Ca2SiO4 (P21/c): theory against experiment

Density: calculated: PBEsol 3.052 g/cm³; r²SCAN 3.04 g/cm³ | experiment: 3.28 g/cm³ (monoclinic (belite))